Relaxed structures from a DFT study of these cases:
- interstitial O in Al2Ca (Fd-3m)
- interstitial O next to a vacancy of Ca in Al2Ca (Fd-3m)
- interstitial O next to a vacancy of Al in Al2Ca (Fd-3m)

They can include metastable forms and reference structures, such as a clean host or a free molecule. Learned potentials proposed many of the starting structures, and made any amorphous part.

A periodic cell (Al128Ca64O), relaxed in r2SCAN:
193
Lattice="0 -15.9674 0 -15.9674 0 0 0 0 -15.9674" pbc="T T T"
Ca -15.85 -15.85 -15.96
Ca -12.093 -12.093 -15.96
Al -2.981 -14.963 -14.97
Al -8.995 -12.98 -14.97
Al -7 -10.981 -14.97
Al -12.98 -8.995 -14.97
Al -5.006 -8.974 -14.968
Al -10.981 -7 -14.97
Al -3.002 -6.97 -14.968
Al -8.974 -5.006 -14.968
Al -0.995 -4.976 -14.97
Al -14.963 -2.981 -14.97
Al -6.97 -3.002 -14.968
Al -4.976 -0.995 -14.97
Al -10.909 -15.042 -14.946
Al -1.066 -12.901 -14.946
Al -15.042 -10.909 -14.946
Al -12.901 -1.066 -14.946
Ca -5.988 -13.971 -13.971
Ca -10.001 -10.001 -13.982
Ca -2.035 -9.941 -13.96
Ca -13.971 -5.988 -13.971
Ca -5.988 -5.988 -13.976
Ca -9.941 -2.035 -13.96
Ca -1.974 -1.974 -13.982
Ca -13.971 -13.971 -13.834
Al -8.975 -14.984 -12.97
Al -0.998 -14.962 -12.969
Al -10.978 -12.981 -12.969
Al -3 -12.959 -12.97
Al -12.981 -10.978 -12.969
Al -5.004 -10.974 -12.971
Al -14.984 -8.975 -12.97
Al -6.996 -8.984 -12.975
Al -8.984 -6.996 -12.975
Al -1.002 -6.972 -12.971
Al -10.974 -5.004 -12.971
Al -2.992 -4.98 -12.975
Al -12.959 -3 -12.97
Al -4.98 -2.992 -12.975
Al -14.962 -0.998 -12.969
Al -6.972 -1.002 -12.971
Ca -3.987 -15.965 -11.976
Ca -7.989 -11.978 -11.976
Ca -0.017 -11.959 -11.967
Ca -11.978 -7.989 -11.976
Ca -4.002 -7.973 -11.97
Ca -15.965 -3.987 -11.976
Ca -7.973 -4.002 -11.97
Ca -11.959 -0.017 -11.967
Al -6.98 -14.971 -10.977
Al -4.996 -12.972 -10.977
Al -10.98 -10.98 -10.975
Al -3.004 -10.97 -10.972
Al -8.986 -8.986 -10.978
Al -1.006 -8.971 -10.972
Al -14.971 -6.98 -10.977
Al -6.987 -6.987 -10.978
Al -12.972 -4.996 -10.977
Al -4.989 -4.989 -10.978
Al -10.97 -3.004 -10.972
Al -2.99 -2.99 -10.978
Al -8.971 -1.006 -10.972
Al -0.996 -0.996 -10.975
Al -14.976 -14.976 -10.944
Al -12.967 -12.967 -10.944
Ca -9.977 -13.976 -9.978
Ca -1.998 -13.967 -9.978
Ca -13.976 -9.977 -9.978
Ca -5.993 -9.98 -9.979
Ca -9.98 -5.993 -9.979
Ca -1.995 -5.983 -9.979
Ca -13.967 -1.998 -9.978
Ca -5.983 -1.995 -9.979
Al -12.968 -14.975 -8.976
Al -4.987 -14.967 -8.981
Al -14.975 -12.968 -8.976
Al -6.989 -12.976 -8.981
Al -8.984 -10.979 -8.982
Al -1.004 -10.972 -8.979
Al -10.979 -8.984 -8.982
Al -2.998 -8.978 -8.979
Al -12.976 -6.989 -8.981
Al -4.992 -6.983 -8.981
Al -14.967 -4.987 -8.981
Al -6.983 -4.992 -8.981
Al -8.978 -2.998 -8.979
Al -0.996 -2.992 -8.982
Al -10.972 -1.004 -8.979
Al -2.992 -0.996 -8.982
Ca -11.973 -11.973 -7.984
Ca -3.995 -11.972 -7.983
Ca -7.984 -7.984 -7.984
Ca -0.004 -7.98 -7.983
Ca -11.972 -3.995 -7.983
Ca -3.992 -3.992 -7.984
Ca -7.98 -0.004 -7.983
Ca -0.003 -0.003 -7.984
Al -10.974 -14.972 -6.986
Al -3 -14.965 -6.99
Al -8.976 -12.978 -6.99
Al -1.001 -12.971 -6.986
Al -14.972 -10.974 -6.986
Al -6.988 -10.977 -6.985
Al -12.978 -8.976 -6.99
Al -4.994 -8.979 -6.986
Al -10.977 -6.988 -6.985
Al -2.996 -6.982 -6.986
Al -8.979 -4.994 -6.986
Al -0.998 -4.988 -6.985
Al -14.965 -3 -6.99
Al -6.982 -2.996 -6.986
Al -12.971 -1.001 -6.986
Al -4.988 -0.998 -6.985
Ca -13.971 -13.971 -6.006
Ca -5.988 -13.971 -5.986
Ca -9.978 -9.978 -5.996
Ca -1.998 -9.977 -5.988
Ca -13.971 -5.988 -5.986
Ca -5.988 -5.988 -5.986
Ca -9.977 -1.998 -5.988
Ca -1.998 -1.998 -5.996
Al -8.98 -14.973 -4.99
Al -0.997 -14.97 -4.998
Al -10.979 -12.973 -4.998
Al -2.996 -12.97 -4.99
Al -12.973 -10.979 -4.998
Al -4.994 -10.976 -4.991
Al -14.973 -8.98 -4.99
Al -6.989 -8.984 -4.99
Al -8.984 -6.989 -4.99
Al -1 -6.982 -4.991
Al -10.976 -4.994 -4.991
Al -2.992 -4.987 -4.99
Al -12.97 -2.996 -4.99
Al -4.987 -2.992 -4.99
Al -14.97 -0.997 -4.998
Al -6.982 -1 -4.991
Ca -3.988 -15.965 -3.993
Ca -7.988 -11.978 -3.993
Ca -0.002 -11.974 -3.992
Ca -11.978 -7.988 -3.993
Ca -3.996 -7.98 -3.996
Ca -15.965 -3.988 -3.993
Ca -7.98 -3.996 -3.996
Ca -11.974 -0.002 -3.992
Al -14.976 -14.976 -3.043
Al -6.982 -14.971 -2.994
Al -12.967 -12.967 -3.043
Al -4.994 -12.972 -2.994
Al -10.977 -10.977 -3.001
Al -3.003 -10.973 -3
Al -8.989 -8.989 -2.995
Al -1.002 -8.973 -3
Al -14.971 -6.982 -2.994
Al -6.99 -6.99 -2.993
Al -12.972 -4.994 -2.994
Al -4.986 -4.986 -2.993
Al -10.973 -3.003 -3
Al -2.987 -2.987 -2.995
Al -8.973 -1.002 -3
Al -0.998 -0.998 -3.001
Ca -9.972 -13.979 -1.997
Ca -2.004 -13.964 -1.997
Ca -13.979 -9.972 -1.997
Ca -6 -9.979 -1.997
Ca -9.979 -6 -1.997
Ca -1.997 -5.975 -1.997
Ca -13.964 -2.004 -1.997
Ca -5.975 -1.997 -1.997
Al -12.893 -15.05 -1.054
Al -15.05 -12.893 -1.054
Al -4.984 -14.968 -0.997
Al -6.992 -12.975 -0.997
Al -9.006 -10.994 -0.994
Al -1.043 -10.933 -0.986
Al -10.994 -9.006 -0.994
Al -3.017 -8.959 -1
Al -12.975 -6.992 -0.997
Al -4.989 -6.986 -1.007
Al -14.968 -4.984 -0.997
Al -6.986 -4.989 -1.007
Al -8.959 -3.017 -1
Al -0.981 -2.97 -0.994
Al -10.933 -1.043 -0.986
Al -2.97 -0.981 -0.994
O -13.971 -13.971 -0.066
Ca -4.016 -11.962 0.001
Ca -7.993 -7.993 -0.002
Ca -0.014 -7.96 0.001
Ca -11.962 -4.016 0.001
Ca -3.982 -3.982 -0.002
Ca -7.96 -0.014 0.001

A periodic cell (Al128Ca63O), relaxed in r2SCAN:
192
Lattice="0 -15.9674 0 -15.9674 0 0 0 0 -15.9674" pbc="T T T"
Ca -8.015 -15.965 -15.953
Ca -3.998 -11.976 -15.954
Ca -15.965 -7.984 -15.965
Ca -7.987 -7.982 -15.966
Al -11.005 -14.97 -14.97
Al -9.001 -12.968 -14.962
Al -14.969 -10.991 -14.969
Al -6.997 -10.97 -14.961
Al -12.976 -8.983 -14.969
Al -4.993 -8.979 -14.965
Al -10.981 -6.984 -14.968
Al -2.993 -6.98 -14.971
Al -8.984 -4.99 -14.968
Al -0.999 -4.973 -14.979
Al -6.99 -2.997 -14.968
Al -12.965 -1.016 -14.952
Al -3.05 -14.937 -14.917
Al -1.012 -12.955 -14.942
Al -14.946 -3.011 -14.946
Al -5.013 -0.978 -14.95
Ca -14.071 -14.068 -14.071
Ca -1.901 -1.9 -14.056
Ca -9.987 -9.978 -13.973
Ca -2.003 -9.965 -13.966
Ca -13.969 -6.004 -13.969
Ca -5.985 -5.983 -13.974
Ca -9.976 -2.002 -13.964
Ca -6.035 -13.952 -13.931
Al -8.999 -14.966 -12.965
Al -1.02 -14.947 -12.964
Al -11 -12.981 -12.982
Al -3.016 -12.958 -12.961
Al -12.984 -10.991 -12.984
Al -5 -10.967 -12.961
Al -14.969 -8.983 -12.976
Al -6.989 -8.977 -12.971
Al -8.983 -6.986 -12.973
Al -1.004 -6.983 -12.971
Al -10.973 -4.997 -12.967
Al -2.987 -4.97 -12.989
Al -12.962 -3.011 -12.962
Al -4.974 -2.987 -12.985
Al -14.952 -1.016 -12.965
Al -7.001 -0.997 -12.959
Ca -3.995 -15.963 -11.973
Ca -7.998 -11.967 -11.965
Ca -0.001 -11.978 -11.983
Ca -11.974 -7.987 -11.974
Ca -3.995 -7.976 -11.975
Ca -7.979 -3.997 -11.974
Ca 0.001 -3.987 -11.984
Ca -11.984 -0.002 -11.984
Al -14.97 -14.97 -11.005
Al -6.993 -14.967 -10.966
Al -12.982 -12.981 -11
Al -4.998 -12.966 -10.963
Al -10.983 -10.98 -10.983
Al -3 -10.968 -10.967
Al -8.984 -8.981 -10.978
Al -1.001 -8.975 -10.984
Al -14.968 -6.984 -10.981
Al -6.985 -6.983 -10.978
Al -12.967 -4.997 -10.973
Al -4.985 -4.983 -10.984
Al -10.972 -3.001 -10.972
Al -2.985 -2.982 -10.998
Al -8.979 -1.006 -10.979
Al -0.996 -0.995 -11.001
Ca -9.982 -13.974 -9.982
Ca -2 -13.965 -9.973
Ca -13.973 -9.978 -9.987
Ca -5.989 -9.976 -9.974
Ca -9.976 -5.991 -9.976
Ca -1.995 -5.983 -9.986
Ca -13.964 -2.002 -9.976
Ca -5.984 -1.994 -9.978
Al -12.965 -14.966 -8.999
Al -4.986 -14.97 -8.974
Al -14.962 -12.968 -9.001
Al -6.985 -12.975 -8.973
Al -8.981 -10.978 -8.981
Al -0.995 -10.976 -8.987
Al -10.978 -8.981 -8.984
Al -2.993 -8.982 -8.982
Al -12.973 -6.986 -8.983
Al -4.988 -6.983 -8.984
Al -14.968 -4.99 -8.984
Al -6.983 -4.988 -8.984
Al -8.978 -2.994 -8.978
Al -0.998 -2.994 -8.994
Al -10.979 -1.006 -8.979
Al -2.992 -0.998 -8.989
Ca -15.953 -15.965 -8.015
Ca -11.965 -11.967 -7.998
Ca -3.99 -11.977 -7.975
Ca -15.966 -7.982 -7.987
Ca -7.984 -7.985 -7.984
Ca -11.974 -3.997 -7.979
Ca -3.993 -3.994 -7.991
Ca -7.977 -0.003 -7.977
Al -10.966 -14.967 -6.993
Al -2.988 -14.97 -6.977
Al -8.973 -12.975 -6.985
Al -0.982 -12.966 -6.998
Al -14.961 -10.97 -6.997
Al -6.981 -10.98 -6.981
Al -12.971 -8.977 -6.989
Al -4.986 -8.987 -6.982
Al -10.978 -6.983 -6.985
Al -2.993 -6.993 -6.993
Al -8.984 -4.988 -6.983
Al -0.997 -4.993 -6.992
Al -14.968 -2.997 -6.99
Al -6.984 -2.996 -6.984
Al -12.959 -0.997 -7.001
Al -4.979 -0.999 -6.977
Ca -13.931 -13.952 -6.035
Ca -5.972 -13.98 -5.972
Ca -9.974 -9.976 -5.989
Ca -1.991 -9.984 -5.987
Ca -13.974 -5.983 -5.985
Ca -5.995 -5.999 -5.995
Ca -9.978 -1.994 -5.984
Ca -1.993 -2.008 -6.021
Al -0.91 -14.925 -5.076
Al -8.974 -14.97 -4.986
Al -10.963 -12.966 -4.998
Al -2.977 -12.984 -4.976
Al -12.961 -10.967 -5
Al -4.982 -10.987 -4.982
Al -14.965 -8.979 -4.993
Al -6.982 -8.987 -4.986
Al -8.984 -6.983 -4.988
Al -0.995 -6.991 -4.993
Al -10.984 -4.983 -4.985
Al -3.004 -5.019 -5.006
Al -12.985 -2.987 -4.974
Al -4.995 -3.003 -4.995
Al -14.95 -0.978 -5.013
Al -6.977 -0.999 -4.979
Ca -11.973 -15.963 -3.995
Ca -15.954 -11.976 -3.998
Ca -7.975 -11.977 -3.99
Ca -11.975 -7.976 -3.995
Ca -3.994 -8.002 -3.994
Ca -7.991 -3.994 -3.993
Ca -0.012 -3.977 -3.988
Ca -3.923 -0.002 -3.923
Al -14.917 -14.937 -3.05
Al -6.977 -14.97 -2.988
Al -12.961 -12.958 -3.016
Al -4.976 -12.984 -2.977
Al -10.967 -10.968 -3
Al -2.983 -10.986 -2.983
Al -8.982 -8.982 -2.993
Al -0.994 -8.987 -2.996
Al -14.971 -6.98 -2.993
Al -6.993 -6.993 -2.993
Al -12.989 -4.97 -2.987
Al -5.006 -5.019 -3.004
Al -3.018 -3.106 -3.018
Al -10.998 -2.982 -2.985
Al -8.989 -0.998 -2.992
Al -0.93 -1.045 -3.045
O -2.294 -0.129 -2.294
Ca -9.973 -13.965 -2
Ca -13.966 -9.965 -2.003
Ca -5.987 -9.984 -1.991
Ca -9.986 -5.983 -1.995
Ca -1.999 -6.026 -1.999
Ca -6.021 -2.008 -1.993
Ca -1.897 -13.981 -1.897
Ca -14.056 -1.9 -1.901
Al -12.964 -14.947 -1.02
Al -14.942 -12.955 -1.012
Al -6.998 -12.966 -0.982
Al -8.987 -10.976 -0.995
Al -0.99 -10.977 -0.99
Al -10.984 -8.975 -1.001
Al -2.996 -8.987 -0.994
Al -12.971 -6.983 -1.004
Al -4.993 -6.991 -0.995
Al -14.979 -4.973 -0.999
Al -6.992 -4.993 -0.997
Al -8.994 -2.994 -0.998
Al -1.011 -3.016 -1.011
Al -11.001 -0.995 -0.996
Al -5.076 -14.925 -0.91
Al -3.045 -1.045 -0.93
Ca -11.983 -11.978 -0.001
Ca -11.984 -3.987 0.001
Ca -3.988 -3.977 -0.012

A periodic cell (Al128Ca63O), relaxed in r2SCAN:
192
Lattice="0 -15.9674 0 -15.9674 0 0 0 0 -15.9674" pbc="T T T"
Ca -3.988 -3.989 -15.963
Al -11.011 -14.974 -14.98
Al -8.994 -12.977 -14.971
Al -6.989 -10.98 -14.969
Al -14.965 -10.938 -14.965
Al -12.978 -8.98 -14.969
Al -4.987 -8.983 -14.967
Al -10.975 -6.985 -14.974
Al -2.992 -6.979 -14.967
Al -8.984 -4.991 -14.972
Al -0.999 -4.964 -14.969
Al -14.956 -2.995 -14.956
Al -6.988 -2.997 -14.966
Al -12.95 -1.036 -14.963
Al -4.986 -1.005 -14.953
Al -3.096 -14.969 -14.863
Al -1.086 -12.948 -14.881
Ca -14.285 -14.175 -14.285
Ca -1.91 -1.893 -14.057
Ca -6.03 -13.969 -13.952
Ca -9.987 -9.984 -13.975
Ca -1.995 -9.982 -13.973
Ca -13.966 -5.992 -13.966
Ca -5.987 -5.987 -13.97
Ca -9.972 -2.001 -13.97
Al -9.005 -14.969 -12.979
Al -11.012 -12.985 -12.997
Al -12.982 -10.991 -12.982
Al -5.002 -10.967 -12.966
Al -14.969 -8.98 -12.978
Al -6.989 -8.981 -12.973
Al -8.983 -6.989 -12.975
Al -1 -6.979 -12.975
Al -10.975 -4.996 -12.972
Al -2.987 -4.973 -12.98
Al -12.962 -3.007 -12.962
Al -4.984 -2.991 -12.975
Al -6.998 -1.003 -12.968
Al -1.105 -14.969 -12.872
Al -3.057 -12.977 -12.911
Al -14.963 -1.036 -12.95
Ca -12.012 -15.952 -12.012
Ca -7.999 -11.972 -11.973
Ca 0 -11.992 -11.981
Ca -11.974 -7.981 -11.974
Ca -3.992 -7.979 -11.975
Ca -7.984 -3.996 -11.975
Ca -0.005 -3.989 -11.98
Ca -4.03 -0.013 -11.938
Al -14.98 -14.974 -11.011
Al -7.005 -14.972 -10.969
Al -12.997 -12.985 -11.012
Al -10.988 -10.98 -10.988
Al -3.001 -10.967 -10.965
Al -8.985 -8.982 -10.982
Al -1.001 -8.983 -10.981
Al -14.974 -6.985 -10.975
Al -6.987 -6.985 -10.979
Al -12.972 -4.996 -10.975
Al -4.988 -4.988 -10.98
Al -10.976 -2.999 -10.976
Al -2.993 -2.991 -10.983
Al -8.993 -0.998 -10.982
Al -1.014 -1.005 -10.982
Al -5.022 -12.967 -10.945
Ca -9.994 -13.971 -9.994
Ca -13.975 -9.984 -9.987
Ca -5.993 -9.971 -9.974
Ca -9.977 -5.991 -9.977
Ca -1.998 -5.987 -9.981
Ca -13.97 -2.001 -9.972
Ca -5.997 -2.003 -9.971
Ca -2.015 -13.969 -9.938
Al -12.979 -14.969 -9.005
Al -4.999 -14.972 -8.962
Al -14.971 -12.977 -8.994
Al -6.986 -12.964 -8.981
Al -8.986 -10.979 -8.986
Al -0.998 -10.98 -8.979
Al -10.982 -8.982 -8.985
Al -2.994 -8.981 -8.978
Al -12.975 -6.989 -8.983
Al -4.988 -6.985 -8.98
Al -14.972 -4.991 -8.984
Al -6.986 -4.989 -8.981
Al -8.983 -2.994 -8.983
Al -1.001 -2.997 -8.98
Al -10.982 -0.998 -8.993
Al -2.999 -1.003 -8.97
Ca -7.984 -15.965 -7.984
Ca -11.973 -11.972 -7.999
Ca -3.995 -11.972 -7.968
Ca -7.984 -7.983 -7.984
Ca 0 -7.987 -7.984
Ca -11.975 -3.996 -7.984
Ca -3.993 -3.996 -7.983
Ca 0 -0.004 -7.984
Al -10.969 -14.972 -7.005
Al -2.989 -14.969 -6.962
Al -8.981 -12.964 -6.986
Al -0.996 -12.977 -6.973
Al -14.969 -10.98 -6.989
Al -6.981 -10.979 -6.981
Al -12.973 -8.981 -6.989
Al -4.986 -8.982 -6.983
Al -10.979 -6.985 -6.987
Al -2.992 -6.989 -6.984
Al -8.981 -4.989 -6.986
Al -0.996 -4.991 -6.983
Al -14.966 -2.997 -6.988
Al -6.984 -2.994 -6.984
Al -12.968 -1.003 -6.998
Al -4.985 -0.998 -6.974
Ca -13.952 -13.969 -6.03
Ca -5.974 -13.971 -5.974
Ca -9.974 -9.971 -5.993
Ca -1.993 -9.984 -5.98
Ca -13.97 -5.987 -5.987
Ca -5.99 -5.991 -5.99
Ca -9.971 -2.003 -5.997
Ca -1.997 -2.001 -5.995
Al -8.962 -14.972 -4.999
Al -0.987 -14.974 -4.957
Al -10.945 -12.967 -5.022
Al -2.971 -12.985 -4.955
Al -12.966 -10.967 -5.002
Al -4.979 -10.98 -4.979
Al -14.967 -8.983 -4.987
Al -6.983 -8.982 -4.986
Al -8.98 -6.985 -4.988
Al -0.994 -6.985 -4.993
Al -10.98 -4.988 -4.988
Al -2.996 -4.996 -4.992
Al -12.975 -2.991 -4.984
Al -4.991 -2.999 -4.991
Al -14.953 -1.005 -4.986
Al -6.974 -0.998 -4.985
Ca -3.956 -15.952 -3.956
Ca -7.968 -11.972 -3.995
Ca 0 -11.992 -3.986
Ca -11.975 -7.979 -3.992
Ca -3.994 -7.981 -3.994
Ca -15.963 -3.989 -3.988
Ca -7.983 -3.996 -3.993
Ca -11.938 -0.013 -4.03
Al -14.863 -14.969 -3.096
Al -12.911 -12.977 -3.057
Al -6.962 -14.969 -2.989
Al -4.955 -12.985 -2.971
Al -10.965 -10.967 -3.001
Al -2.985 -10.991 -2.985
Al -8.978 -8.981 -2.994
Al -0.998 -8.98 -2.99
Al -14.967 -6.979 -2.992
Al -6.984 -6.989 -2.992
Al -12.98 -4.973 -2.987
Al -4.992 -4.996 -2.996
Al -10.983 -2.991 -2.993
Al -3.006 -3.007 -3.006
Al -8.97 -1.003 -2.999
Al -1.004 -1.036 -3.018
Ca -9.938 -13.969 -2.015
Ca -13.973 -9.982 -1.995
Ca -5.98 -9.984 -1.993
Ca -9.981 -5.987 -1.998
Ca -2.001 -5.992 -2.001
Ca -5.995 -2.001 -1.997
Ca -14.057 -1.893 -1.91
Ca -1.682 -14.175 -1.682
Al -12.872 -14.969 -1.105
Al -14.881 -12.948 -1.086
Al -4.957 -14.974 -0.987
Al -6.973 -12.977 -0.996
Al -8.979 -10.98 -0.998
Al -1.003 -10.938 -1.003
Al -10.981 -8.983 -1.001
Al -2.99 -8.98 -0.998
Al -12.975 -6.979 -1
Al -4.993 -6.985 -0.994
Al -14.969 -4.964 -0.999
Al -6.983 -4.991 -0.996
Al -8.98 -2.997 -1.001
Al -1.011 -2.995 -1.011
Al -10.982 -1.005 -1.014
Al -3.018 -1.036 -1.004
O 0 -13.903 0
Ca -11.981 -11.992 0
Ca -3.986 -11.992 0
Ca -7.984 -7.987 0
Ca 0 -7.951 0
Ca -11.98 -3.989 -0.005
Ca -7.984 -0.004 0

A periodic cell (Al127Ca64O), relaxed in r2SCAN:
192
Lattice="0 -15.9674 0 -15.9674 0 0 0 0 -15.9674" pbc="T T T"
Ca -11.976 -11.976 -15.964
Ca -15.964 -7.982 -15.964
Al -10.985 -14.961 -14.962
Al -2.993 -14.973 -14.971
Al -8.976 -12.973 -14.97
Al -1.001 -12.974 -14.97
Al -14.959 -10.984 -14.959
Al -6.982 -10.985 -14.983
Al -12.967 -8.977 -14.971
Al -4.981 -8.986 -14.988
Al -10.977 -6.991 -14.975
Al -2.99 -6.983 -14.972
Al -8.971 -4.983 -14.982
Al -0.998 -4.987 -14.969
Al -14.969 -2.996 -14.969
Al -6.984 -2.99 -14.972
Al -12.973 -1.004 -14.968
Al -4.987 -0.999 -14.969
Ca -13.997 -13.996 -13.997
Ca -5.984 -13.977 -13.975
Ca -9.963 -9.984 -14.04
Ca -1.996 -9.98 -13.968
Ca -13.976 -5.985 -13.976
Ca -5.965 -5.98 -13.996
Ca -9.98 -1.996 -13.967
Ca -1.997 -1.998 -13.969
Al -8.909 -6.949 -13.067
Al -8.978 -14.963 -12.969
Al -1.002 -14.972 -12.975
Al -11.015 -12.983 -12.991
Al -2.994 -12.975 -12.976
Al -12.985 -11.009 -12.985
Al -4.99 -10.987 -12.979
Al -14.971 -8.977 -12.967
Al -6.99 -8.986 -13.021
Al -1.006 -6.986 -12.974
Al -10.976 -4.997 -12.979
Al -2.994 -4.992 -12.972
Al -12.972 -2.995 -12.972
Al -4.994 -2.994 -12.972
Al -14.968 -1.004 -12.973
Al -6.987 -1 -12.974
Ca -11.973 -15.956 -11.973
Ca -15.964 -11.976 -11.976
Ca -7.963 -11.986 -11.988
Ca -11.989 -7.964 -11.989
Ca -4.004 -7.988 -11.978
Ca -7.987 -3.998 -11.974
Ca 0 -3.994 -11.974
Ca -3.992 -0.002 -11.978
Al -14.962 -14.961 -10.985
Al -6.992 -14.968 -10.976
Al -12.991 -12.983 -11.015
Al -4.991 -12.977 -10.98
Al -3.002 -10.979 -10.978
Al -8.82 -8.992 -10.961
Al -1.012 -8.98 -10.977
Al -14.975 -6.991 -10.977
Al -6.982 -6.991 -10.978
Al -12.979 -4.997 -10.976
Al -4.999 -4.994 -10.977
Al -10.976 -3.001 -10.976
Al -2.989 -2.993 -10.978
Al -8.982 -1 -10.975
Al -0.993 -0.995 -10.978
O -10.435 -8.349 -10.435
Ca -9.976 -13.975 -9.976
Ca -1.997 -13.97 -9.981
Ca -14.04 -9.984 -9.963
Ca -5.994 -9.983 -9.973
Ca -9.998 -6.053 -9.998
Ca -2.002 -5.986 -9.98
Ca -13.967 -1.996 -9.98
Ca -5.989 -1.997 -9.981
Al -12.969 -14.963 -8.978
Al -4.983 -14.977 -8.987
Al -14.97 -12.973 -8.976
Al -6.99 -12.98 -8.981
Al -1.013 -10.981 -8.979
Al -3.002 -8.984 -8.982
Al -4.976 -6.976 -8.974
Al -14.982 -4.983 -8.971
Al -6.983 -4.987 -8.976
Al -8.985 -3.001 -8.985
Al -0.997 -2.991 -8.982
Al -10.975 -1 -8.982
Al -2.997 -0.99 -8.987
Al -8.928 -10.941 -8.928
Al -13.067 -6.949 -8.909
Al -10.961 -8.992 -8.82
Ca -11.988 -11.986 -7.963
Ca -3.993 -11.979 -7.985
Ca -0.033 -7.981 -7.969
Ca -11.974 -3.998 -7.987
Ca -3.989 -3.985 -7.984
Ca -7.983 -0.002 -7.983
Ca 0.001 0.002 -7.98
Ca -7.916 -7.949 -7.916
Al -10.976 -14.968 -6.992
Al -2.996 -14.972 -6.985
Al -8.981 -12.98 -6.99
Al -1.003 -12.978 -6.985
Al -14.983 -10.985 -6.982
Al -6.978 -10.984 -6.978
Al -13.021 -8.986 -6.99
Al -4.978 -8.984 -6.976
Al -10.978 -6.991 -6.982
Al -2.997 -6.982 -6.98
Al -8.976 -4.987 -6.983
Al -1.007 -4.982 -6.982
Al -14.972 -2.99 -6.984
Al -6.985 -2.991 -6.985
Al -12.974 -1 -6.987
Al -4.99 -0.998 -6.987
Ca -13.975 -13.977 -5.984
Ca -5.985 -13.982 -5.985
Ca -9.973 -9.983 -5.994
Ca -2.002 -9.984 -5.981
Ca -13.996 -5.98 -5.965
Ca -5.976 -5.974 -5.976
Ca -9.981 -1.997 -5.989
Ca -1.997 -1.993 -5.988
Al -8.987 -14.977 -4.983
Al -1.001 -14.972 -4.988
Al -10.98 -12.977 -4.991
Al -2.995 -12.976 -4.992
Al -12.979 -10.987 -4.99
Al -4.984 -10.981 -4.984
Al -14.988 -8.986 -4.981
Al -6.976 -8.984 -4.978
Al -8.974 -6.976 -4.976
Al -1.006 -6.984 -4.982
Al -10.977 -4.994 -4.999
Al -2.994 -4.985 -4.986
Al -12.972 -2.994 -4.994
Al -4.988 -2.99 -4.988
Al -14.969 -0.999 -4.987
Al -6.987 -0.998 -4.99
Ca -7.985 -11.979 -3.993
Ca -0.004 -11.981 -3.99
Ca -11.978 -7.988 -4.004
Ca -3.987 -7.985 -3.987
Ca -7.984 -3.985 -3.989
Ca -0.004 -3.986 -3.987
Ca -11.978 -0.002 -3.992
Ca -3.992 -0.003 -3.992
Al -14.971 -14.973 -2.993
Al -6.985 -14.972 -2.996
Al -12.976 -12.975 -2.994
Al -4.992 -12.976 -2.995
Al -10.978 -10.979 -3.002
Al -2.991 -10.98 -2.991
Al -8.982 -8.984 -3.002
Al -0.992 -8.987 -2.989
Al -14.972 -6.983 -2.99
Al -6.98 -6.982 -2.997
Al -12.972 -4.992 -2.994
Al -4.986 -4.985 -2.994
Al -10.978 -2.993 -2.989
Al -2.993 -2.991 -2.993
Al -8.987 -0.99 -2.997
Al -0.998 -0.998 -2.992
Ca -9.981 -13.97 -1.997
Ca -1.996 -13.973 -1.996
Ca -13.968 -9.98 -1.996
Ca -5.981 -9.984 -2.002
Ca -9.98 -5.986 -2.002
Ca -1.994 -5.986 -1.994
Ca -13.969 -1.998 -1.997
Ca -5.988 -1.993 -1.997
Al -12.975 -14.972 -1.002
Al -4.988 -14.972 -1.001
Al -14.97 -12.974 -1.001
Al -6.985 -12.978 -1.003
Al -8.979 -10.981 -1.013
Al -0.993 -10.979 -0.993
Al -10.977 -8.98 -1.012
Al -2.989 -8.987 -0.992
Al -12.974 -6.986 -1.006
Al -4.982 -6.984 -1.006
Al -14.969 -4.987 -0.998
Al -6.982 -4.982 -1.007
Al -8.982 -2.991 -0.997
Al -0.998 -2.993 -0.998
Al -10.978 -0.995 -0.993
Al -2.992 -0.998 -0.998
Ca -3.99 -11.981 -0.004
Ca -7.969 -7.981 -0.033
Ca -11.974 -3.994 0
Ca -3.987 -3.986 -0.004
Ca -7.98 0.002 0.001
Ca -0.004 -0.006 -0.004
